DFT results

At the r²SCAN+rVV10//rev-vdW-DF2 level, the reaction Rh(acac)(CO)2* → Rh(acac)(CO)* + CO* on Rh(211) precovered with 1.7 acac per nm² (1.78 nm² cell, acac: acetylacetonate) (remark: the same calculation in rev-vdW-DF2 missed its lab check on clean surfaces' barriers; any barrier to entering the layer is left out; the slab's lower magnetic state isn't used) shows an E$_{a}$,app (from the gas-phase reactant) of -3.23 eV.
According to r²SCAN+rVV10//rev-vdW-DF2, the reaction MoCp2Cl2* → MoCpCl2* + (Cp)* on Mo(110) precovered with 1.7 (Cp) per nm² (lateral cell area: 1.75 nm²) (remark: the same calculation in rev-vdW-DF2 missed its lab check on clean surfaces' barriers; the path may rise further; any barrier to entering the layer is left out; only an estimate, as no saddle converged) has an E$_{a}$,app (from the gas-phase reactant) of -2.37 eV.
According to rev-vdW-DF2, the dissociation of adsorbed HCOOH into adsorbed COOH and H on O-precovered Ru(0001) (9.8 O atoms per nm²) (lateral cell area: 1.02 nm²) (remark: this method missed its lab check on clean surfaces' barriers; the barrier may be too high, as the path starts above the reactants' lowest state; any barrier to entering the layer is left out) has an E$_{a}$,app (from the gas-phase reactant) of 0.14 eV.
According to optB88-vdW//rev-vdW-DF2, CH$_{3}$CH$_{2}$OH* → CH$_{3}$CHOH* + H* on Ir(111) precovered with 2.9 CH$_{2}$CHCH$_{2}$/nm² (lateral cell area: 1.03 nm²) (remark: the same calculation in rev-vdW-DF2 missed its lab check on clean surfaces' barriers; any barrier to entering the layer is left out) has an E$_{a}$,app (from the gas-phase reactant) of 0.39 eV.
According to rev-vdW-DF2, the reaction Ru(Me-amd)2(CO)2* → Ru(Me-amd)2(CO)* + CO* on Al-terminated RuAl(100) precovered with 22.3 Ru per nm² (1.61 nm² cell, Me-amd: N,N'-dimethylacetamidinate) (remark: this method missed its lab check on clean surfaces' barriers; the program warned about an electronic state; the search may have missed a lower arrangement of the layer) has an E$_{a}$,app (from the gas-phase reactant) of -6.38 eV.
According to rev-vdW-DF2, the reaction Ni(iPr-amd)2* → Ni(iPr-amd)* + iPr-amd* on Ni/Si-terminated NiSi(111) precovered with 3.9 CH3 per nm² (1.54 nm² cell, iPr-amd: N,N'-diisopropylacetamidinate) (remark: this method missed its lab check on clean surfaces' barriers; the surface itself rearranges; the layer rearranges into a higher form than its reference, and a lower one may exist; a lower path may have been missed; any barrier to entering the layer is left out) has an E$_{a}$,app (from the gas-phase reactant) of -0.76 eV.